Calculated properties

## Mg8InAl15Ge8N32 (space group I-4)
r2SCANh results
calculated band gap: 4.5 eV

## Ca2AsO3N (space group Pnma)
r²SCAN results
E_f: -2.1 eV atom⁻¹

## W3Al2GeSi3 (201) (space group C2)
r²SCAN results
work function φ: 4.5 eV

## ScTeSe (space group Cmcm)
r2SCAN+rVV10 results
density: 5.26 g/cm³
E_hull (compound itself excluded from the hull): 68 meV atom⁻¹
cohesive energy per atom: 4.57 eV atom⁻¹
density of states at the Fermi energy: 0.20 per eV per atom

## Mg5Ta3N8 (01-12) (space group R-3m)
r²SCAN results
remark: on the Mg3TaN4 side of (01−12), next to N and Ta
energy barrier for H2 dissociation from the molecularly adsorbed state (r²SCAN): 0.37 eV
ΔE‡_diss from H2(g) (r²SCAN): 0.295 eV
adsorption energy ΔE_ads of H2 dissociated into neighboring fragments, calculated with r2SCAN: -0.51 eV
transition-state (TS) energy for H2 splitting at the r2SCAN level: 0.30 eV

## Magnéli phase V5O9 (space group P-1)
r2SCAN+U+rVV10 results
maximum on-site magnetic moment: 1.40 Bohr magnetons
μ0M: 0.58 T
magnitude of the spin polarisation of the Fermi-level density of states: 100 %
ferromagnetic stabilization energy relative to the lowest competing magnetic order: 11 meV per magnetic atom

## CuC2N3 (space group Cmcm)
r2SCAN+rVV10 results
mean atomic volume: 13 Å³ per atom

## Ag2ZnSiTe4 (space group I-4)
HSE06+D3 results
calculated lowest direct bandgap: 1.73 eV
density: 5.98 g/cm³
E_hull (compound itself excluded from the hull): 5 meV atom⁻¹

## Ba3Si4P6 (space group P21/m)
HSE results
magnetization M: 0.0 μB per atom

## TiMnPt2 (space group P4/mmm), (101) surface
r²SCAN results
surface energy: 2.1 J m-2

## Fe3Al2Ge (space group P63/mmc), (10-12) surface
r2SCAN+rVV10 results
surface energy: 1.9 J m-2

## Gd4C2Cl5 (011) (space group Immm)
r²SCAN results
surface energy: 0.3 J m-2

## Ge4SiSe6 (10-1) (space group Cc)
r2SCAN+rVV10 results
remark: may be polar
surface energy: 0.4 J m-2

## orthorhombic perovskite CaIrO3, neutral O vacancy defect, oxygen chemical potential at its upper limit
r²SCAN results
E_form: 3.7 eV

## Ir2ZnAl (space group P4/mmm)
r²SCAN results
E_f: -0.7 eV atom⁻¹

## Sr14Sn3As12 (space group R3), gap: HSE06, wavelength: 589, thickness: 500
r2SCAN with independent particles and HSE06's gap, where absorption reaches 1 per μm results
remark: by direct transitions alone, 0.05 eV above the indirect gap
E(α = 1 μm⁻¹): 1.53 eV

## Hf2N (space group P42/mnm), neutral N vacancy defect, nitrogen chemical potential at its upper limit
r²SCAN results
E_form: 3.9 eV

## wollastonite-type CaGeO3, Ge-site Co
the study of a defect (r2SCAN, against HSE06's band edges) results
defect formation enthalpy at mid-gap EF under the growth conditions most favourable to the defect: 1.30 eV

## Sr2MgTeO6 (space group C2/m), O vacancy
the study of a defect in DD-RSH-CAM (with r2SCAN's lattice and size correction) results
donor level below the CBM (DD-RSH-CAM): 3.24 eV
DD-RSH-CAM depth of the defect's deepest level from the nearer band edge: 3.29 eV

## Ag2CdGeTeSe3 (space group P1)
an optimally tuned hybrid with spin-orbit coupling results
calculated band gap: 1.3 eV

## Ba2GdTaO6 (space group I4/m), (121) surface
r²SCAN results
surface energy: 1.3 J m-2

## CaPt4Si2 (201) (space group P42/mnm)
r²SCAN results
work function φ: 4.3 eV

## Hf2ZrGaN (010) (space group Cmcm)
r²SCAN results
work function φ: 4.9 eV

## CrAs (space group P63/mmc)
r²SCAN results
bulk modulus K: 103 GPa